Formula & System & Theory & Remark & avg. Bader charge (bonded O neighbors, pre-kick) [e] \\
\hline
reconstructed amorphous SiO2 with OH, plus 4.1 HF per nm² & recoil ejection of SiF2(OH) from the surface, SiF2(OH) launched as a whole along the outward normal, its Si having 1 bond to surface O and lying 2.76 Å below the outermost atom, 1.45 nm² surface cell, T = 0 K & r²SCAN & a learned potential made the glass & -1.62 \\
reconstructed a-InGaZnO4 surface with OH, where Br has displaced OH at 6.9 per square nanometre & recoil ejection of InBr from the surface, InBr kicked as a whole normal to and out of the surface, 3 In-O and 2 In-Br bonds to the surface, In lying 1.83 Å below the top atom, 1.16 nm² lateral cell, 0 K & r²SCAN & a learned potential made the glass & -1.27 \\
reconstruction of clean monoclinic HfO2(001) in which 2 Br were then put in place of O at 0.9 per nm² & recoil ejection of HfBr from the surface, kick along the outward normal to the group HfBr as a whole with ligands that it shared with its neighbours, which has 4 Hf-O and 1 Hf-Br bonds to the surface and whose Hf lies 1.93 Å below the highest atom, 1.06 nm² cell at 0 K & r²SCAN & - & -1.29 \\